First-principles data

| Formula | Symmetry | Theory | ω_p (E ∥ a) [eV] | c-axis plasma frequency [eV] |
|---|---|---|---|---|
| La2RhSi3 | No. 191 | r²SCAN | 2.6 | 2.8 |